Crystal, Space group, Theory, Interlayer sliding barrier [meV/Å^2], Barrier height for layer gliding (at the higher-barrier gap where there are two) [meV/Å^2]
Tl2S, P63/mmc, r2SCAN+rVV10, 2.89, 2.89